Simulation summary

- CoNiCu3 [R3m], (11-20) surface, 6.2 Å film: PBEsol D(E) averaged from about 0.2 eV below to about 0.2 eV above EF 0.872 states/eV per atom, electron spin polarization in an energy window around EF -51.98 %, maximum spin magnetic moment on a single atom 1.810 μB
- Hf2Zr2VN5 [C2/m], (1 0 0) slab, 13.7 Å thin film: HISS D(E) averaged from about 0.2 eV below to about 0.2 eV above EF 0.126 states/eV per atom, electron spin polarization in an energy window around EF -32.51 %, maximum spin magnetic moment on a single atom 2.187 μB
- Nb2V2CN3 [P3m1], (11-20) slab, 5.8 Å thin film: r2SCAN+D3(BJ) D(E) averaged from about 0.2 eV below to about 0.2 eV above EF 0.288 states/eV per atom, electron spin polarization in an energy window around EF 44.00 %, maximum spin magnetic moment on a single atom 1.249 μB
- MgZr2In [I4/mmm], (1 0 0) slab, 6.5 Å thin film: r²SCAN D(E) averaged from about 0.2 eV below to about 0.2 eV above EF 1.226 states/eV per atom
- La2Ni2AsP [P-6m2], (11-20) slab, 8.1 Å thin film: r²SCAN D(E) averaged from about 0.2 eV below to about 0.2 eV above EF 0.268 states/eV per atom
- Rh2PdSn [I4/mmm], (1 0 0) slab, 8.1 Å thin film: PBEsol D(E) averaged from about 0.2 eV below to about 0.2 eV above EF 1.212 states/eV per atom
- Au4Si [C2221], (1 1 0) slab, 14.0 Å thin film: HSE06 (remark: doubtful) D(E) averaged from about 0.2 eV below to about 0.2 eV above EF 0.132 states/eV per atom
- YZn2Ga2 [P4/nmm], (1 0 0) slab, 8.1 Å thin film: r²SCAN D(E) averaged from about 0.2 eV below to about 0.2 eV above EF 0.410 states/eV per atom
- CaFeSn3 [I4mm]: HSE06 D(E) averaged from about 0.2 eV below to about 0.2 eV above EF 0.398 states/eV per atom, electron spin polarization in an energy window around EF -27.75 %, maximum spin magnetic moment on a single atom 2.618 μB
- YTe2 [P4/nmm], (1 0 0) slab, 19.7 Å thin film: HSE06 (remark: doubtful) D(E) averaged from about 0.2 eV below to about 0.2 eV above EF 0.202 states/eV per atom
- Hf4Pd [I4/mmm]: r²SCAN D(E) averaged from about 0.2 eV below to about 0.2 eV above EF 0.896 states/eV per atom
- TiTa2Nb2 [C2/m]: PBEsol D(E) averaged from about 0.2 eV below to about 0.2 eV above EF 1.519 states/eV per atom
- AuAl [P4/nmm], (0 0 1) slab, 10.5 Å thin film: LDA (remark: doubtful) D(E) averaged from about 0.2 eV below to about 0.2 eV above EF 0.260 states/eV per atom
- Yb5Si3 [P63/mcm], (10-11) slab, 11.9 Å thin film: MS-PBEl D(E) averaged from about 0.2 eV below to about 0.2 eV above EF 0.596 states/eV per atom
- BaSrAu4 [Immm], (100) surface, 4.7 Å film: HSE06 (remark: doubtful) D(E) averaged from about 0.2 eV below to about 0.2 eV above EF 0.325 states/eV per atom
- Pt5Ni4Cu [P4/mmm], (1 1 0) slab, 3.8 Å thin film: LDA D(E) averaged from about 0.2 eV below to about 0.2 eV above EF 1.820 states/eV per atom, electron spin polarization in an energy window around EF -45.15 %, maximum spin magnetic moment on a single atom 0.736 μB
- Zr4GaSnC2 [P-6m2]: HSE06 D(E) averaged from about 0.2 eV below to about 0.2 eV above EF 0.261 states/eV per atom
- BaRuRhP2 [I-4m2], (1 0 0) slab, 7.9 Å thin film: r²SCAN D(E) averaged from about 0.2 eV below to about 0.2 eV above EF 0.566 states/eV per atom
- AgZn2Ga [P4/mmm]: r2SCAN+D4+SOC D(E) averaged from about 0.2 eV below to about 0.2 eV above EF 0.258 states/eV per atom
- alpha-NiS [P63/mmc]: PBEsol D(E) averaged from about 0.2 eV below to about 0.2 eV above EF 0.626 states/eV per atom
- BaRh4Sn6 [I-42m], (0 0 1) slab, 14.4 Å thin film: r²SCAN D(E) averaged from about 0.2 eV below to about 0.2 eV above EF 0.422 states/eV per atom
- Y2ZrIr3 [P63/mmc], (10-10) slab, 14.6 Å thin film: r2SCAN+SOC D(E) averaged from about 0.2 eV below to about 0.2 eV above EF 0.582 states/eV per atom
- ZrTiSi, (001)-oriented film, roughly 7 angstroms thick, using the ordered phase's crystallographic axes, outermost zirconium atoms replaced by vanadium: PBEsol+SOC D(E) averaged from about 0.2 eV below to about 0.2 eV above EF 0.879 states/eV per atom, maximum spin magnetic moment on a single atom 0.475 μB, largest orbital moment magnitude on any atom 0.003 μB
- CaMnAsH [P4/nmm], (1 0 0) slab, 7.6 Å thin film: LDA D(E) averaged from about 0.2 eV below to about 0.2 eV above EF 0.574 states/eV per atom, electron spin polarization in an energy window around EF -32.45 %, maximum spin magnetic moment on a single atom 3.244 μB